Computed values

formula, symmetry, functional, remark, result
SrYCuSe3, "Cmcm, #63", HSE06, -, calculated smallest direct gap 2.186 eV
In, Cmcm, SG4, without LO-TO splitting, highest zone-center phonon frequency 126 cm⁻¹